First-principles data

rev-vdW-DF2 predicts that the elementary step MoOCl3* + * → MoCl3* + O* on Mo5Si3(110) with Si termination (remark: the barrier may be far too high, as the path may not begin at the reactant's lowest pose) has a Mo-O distance in the transition state (breaking bond) of 2.36 Å, a magnitude of the transition state's imaginary frequency (rigid slab) of 103 cm-1, a net Bader charge on the adsorbate in the transition state of -2.24 e and a zero-point correction to the forward barrier of -0.03 eV.
rev-vdW-DF2 predicts that MoO2Br2(a) → MoOBr2(a) + O(a) on the Mo(321) surface with a preadsorbed silicon density of 5.4 atoms/nm² (1.11 nm² surface supercell) has a Mo-O distance in the transition state (breaking bond) of 2.59 Å, a magnitude of the transition state's imaginary frequency (rigid slab) of 61 cm-1, a net Bader charge on the adsorbate in the transition state of -3.13 e and a zero-point correction to the forward barrier of -0.01 eV.